At the HSE06 level, Ca7O4PbPo4 (space group I-42m) shows a calculated band gap of 2.5 eV.